Computed values

C34H26Co2N8O10 (space group P-1, No. 2)
functional: r2SCAN+rVV10
Co 3d PDOS per atom integrated over occupied states: 7.2
centre of gravity of the occupied Co 3d states with respect to the top of the valence band: -1.69 eV
C 2p PDOS per atom integrated over occupied states: 2.6
centre of gravity of the occupied C 2p states with respect to the top of the valence band: -5.69 eV
O 2p PDOS per atom integrated over occupied states: 4.8
centre of gravity of the occupied O 2p states with respect to the top of the valence band: -4.02 eV